When a tungsten atom occupying an indium lattice site in chalcopyrite AgInS2 (1 in 8) is calculated with r²SCAN, the substitution energy is 2.70 eV. We ran r²SCAN+rVV10 on a bromine atom occupying a sulfur lattice site (site 4 of 4) in W2VReS8 in Pmm2 (1 in 16) and found that its substitution energy is 1.26 eV. When a tantalum atom occupying a zirconium lattice site (site 1 of 2) in Zr4SnS8 in R-3m (1 in 8) is calculated with SG4 (remark: doubtful: it includes the strain energy of another functional's geometry), the substitution energy is 2.01 eV. When Li substituting for Ag (next to 8 Ag, 2 In and 2 Sb) in Ag6InSb in P4/mmm (1 in 24) is calculated with r²SCAN, the substitution energy is -0.76 eV. We ran HSE06 on a silicon atom occupying an aluminum lattice site in LaAg3Al2 in P6/mmm (1 in 12) and found that its substitution energy is 0.51 eV. When an oxygen atom occupying a nitrogen lattice site (site 4 of 5) in Hf8CN5 in P1 (1 in 10) is calculated with r²SCAN, the substitution energy is -1.43 eV. We ran r²SCAN on a potassium atom occupying a barium lattice site (10-fold site) in Ba3VO5 in I4/mcm (1 in 12) (remark: doubtful) and found that its substitution energy is 1.30 eV. We ran MS1 on Pb substituting for In in LaZnIn in P63mc (1 in 8) (remark: doubtful: it includes the strain energy of another functional's geometry) and found that its substitution energy is -0.03 eV. We ran PET-OMAD-S (machine-learned potential) on a vanadium atom occupying a tantalum lattice site (site 3 of 4) in Ta4NbN5 in Cm (1 in 12) and found that its substitution energy is 0.17 eV. When a tellurium atom occupying an antimony lattice site in BaMg2SbBi in P3m1 (1 in 9) is calculated with vdW-DF-cx (remark: doubtful: it includes the strain energy of another functional's geometry), the substitution energy is -0.04 eV. When Ga substituting for Ge (5-fold site) in La3Pd4Ge4 in C2/m (1 in 12) is calculated with PET-OMat-S (machine-learned potential), the substitution energy is 0.09 eV. We ran PET-OMat-S (machine-learned potential) on a zirconium atom occupying a titanium lattice site (next to 7 Al and 7 Ti) in Ti3Al2 in R-3m (1 in 21) and found that its substitution energy is 0.18 eV. When an antimony atom occupying a molybdenum lattice site in wolframite-type ZnMoO4 (1 in 4) is calculated with r²SCAN (remark: doubtful), the substitution energy is 4.51 eV. When an antimony atom occupying an arsenic lattice site in CaRu2As2 in I4/mmm (1 in 10) is calculated with LAK (remark: doubtful: it includes the strain energy of another functional's geometry), the substitution energy is 0.83 eV. When a tantalum atom occupying a zirconium lattice site in ZrPdNiSn in F-43m (1 in 8) is calculated with BLYP (remark: doubtful: it includes the strain energy of another functional's geometry), the substitution energy is 1.50 eV. When a tellurium atom occupying an antimony lattice site in BaZn2Sb2 in I4/mmm (1 in 10) is calculated with WC (remark: doubtful: it includes the strain energy of another functional's geometry), the substitution energy is -0.26 eV.